DFT results

Within DFT (r2SCAN), BaTa8O12 (R-3) is found to have an average volume per atom of 12.6 Å³ per atom. Within DFT (r2SCAN), ScGaO3 (Pna21) (remark: without LO-TO splitting) is found to have a highest optical phonon frequency at Γ of 783 1/cm.